Calculations on atomic H adsorbed on Ru(10-15) precovered with 5.9 CO per nm² (1.69 nm² cell) with optB88-vdW//rev-vdW-DF2 (remark: the same calculation in rev-vdW-DF2 missed its lab check on clean surfaces; the clean surface's cell may differ in width) yield an adsorption energy difference from the bare surface (positive if weaker) of 0.00 eV. With r2SCAN+rVV10 with HSE06 band edges, we obtain for F on Te's site in BiSbTe3 (space group P2/m) (an ordered alloy, on the 1e site with 2 Sb + 4 Bi neighbours at a mean 3.23 Å, in the growth that favours it most, with chemical potentials relative to the elements of -3.45 eV for F and -0.22 eV for Te) (remark: an unsure finite-size correction; not checked against measurements) a formation energy E_f of the defect with charge +1 for a Fermi level at the top of the valence band of 0.97 eV, a formation energy E_f of the defect with charge -1 for a Fermi level at the top of the valence band of 1.86 eV and a formation energy ΔE_f with the Fermi level at the center of the bandgap of 1.28 eV.